Relaxed structures from a DFT study of gaseous Sc(iPr)Cl2; name: dichloro(isopropyl)scandium

They can include metastable forms and fragments. An ion may have rearranged or come apart. Learned potentials proposed many of the starting structures.

The neutral form of Sc(iPr)Cl2 (3 C, 2 Cl, 7 H and 1 Sc atoms, singlet), relaxed in ωB97X-D3(BJ):
13
pbc="F F F"
Sc 0.969 1.399 -0.419
C 0.153 -0.206 1.267
C -0.664 0.134 0.019
C -0.824 -1.042 -0.943
H 1.275 -0.149 1.099
H -0.053 0.466 2.115
H 0.046 -1.248 1.609
H -1.625 0.591 0.299
H 0.152 -1.429 -1.284
H -1.383 -0.746 -1.845
H -1.363 -1.891 -0.482
Cl 0.891 3.454 0.623
Cl 2.425 0.669 -2.059

The cation of Sc(iPr)Cl2 (3 C, 2 Cl, 7 H and 1 Sc atoms, charge +1, doublet), relaxed in ωB97X-D3(BJ):
13
pbc="F F F"
Sc 0.983 1.262 -0.106
C -0.061 -0.641 1.325
C -0.885 -0.13 0.182
C -0.552 -0.463 -1.242
H 1.028 -0.752 1.106
H -0.21 -0.06 2.251
H -0.356 -1.682 1.567
H -1.877 0.281 0.399
H 0.539 -0.569 -1.459
H -1.021 0.229 -1.961
H -0.933 -1.474 -1.492
Cl 0.271 3.36 -0.005
Cl 3.076 0.64 -0.563

The anion of Sc(iPr)Cl2 (3 C, 2 Cl, 7 H and 1 Sc atoms, charge -1, doublet), relaxed in ωB97X-D3(BJ):
13
pbc="F F F"
Sc 0.968 1.672 -0.779
C -0.296 -0.198 1.503
C -0.448 0.095 0.006
C -0.384 -1.198 -0.816
H 0.705 -0.607 1.735
H -0.407 0.713 2.118
H -1.036 -0.941 1.882
H -1.453 0.546 -0.154
H 0.598 -1.698 -0.711
H -0.527 -1.011 -1.895
H -1.148 -1.949 -0.51
Cl 2.539 2.607 0.796
Cl 0.889 1.97 -3.174

The neutral form of Sc(iPr)Cl (3 C, 1 Cl, 7 H and 1 Sc atoms, doublet), relaxed in ωB97X-D3(BJ):
12
pbc="F F F"
Sc 1.704 -0.272 -0.401
C -0.216 0.046 1.346
C -0.374 -0.532 -0.052
C -0.689 0.575 -1.046
H -0.991 0.774 1.618
H 0.733 0.635 1.468
H -0.171 -0.726 2.116
H -1.057 -1.375 -0.103
H -1.442 1.292 -0.693
H 0.198 1.231 -1.262
H -0.998 0.19 -2.019
Cl 3.304 -1.839 -0.972

The cation of Sc(iPr)Cl (3 C, 1 Cl, 7 H and 1 Sc atoms, charge +1, singlet), relaxed in ωB97X-D3(BJ):
12
pbc="F F F"
Sc -1.496 0.561 0.466
C 0.209 -1.271 0.523
C 0.094 -0.202 -0.539
C 0.839 1.086 -0.276
H -0.073 -2.254 0.147
H -0.487 -1.109 1.41
H 1.183 -1.329 1.014
H 0.089 -0.549 -1.565
H 0.988 1.667 -1.186
H 1.792 0.969 0.245
H 0.283 1.801 0.415
Cl -3.422 0.631 -0.654

The anion of Sc(iPr)Cl (3 C, 1 Cl, 7 H and 1 Sc atoms, charge -1, singlet), relaxed in ωB97X-D3(BJ):
12
pbc="F F F"
Sc 1.514 -1.747 -0.398
C -0.123 0.308 1.358
C -0.29 -0.534 0.091
C -0.719 0.348 -1.084
H -1.03 0.888 1.606
H 0.693 1.033 1.245
H 0.12 -0.307 2.232
H -1.084 -1.281 0.272
H -1.632 0.932 -0.867
H 0.065 1.072 -1.34
H -0.915 -0.238 -1.989
Cl 3.399 -0.476 -1.127
